Task: estimate the r²SCAN+U result for Li2MnSiO4 (Pmn2_1, #31).
Answer: crystal density 3.19 g/cm^3 and signed distance to the hull of all other phases (positive above) -29 meV atom⁻¹

Task: estimate the r²SCAN+U result for Sn7GeW8O33 (P1, #1).
Answer: crystal density 7.21 g/cm^3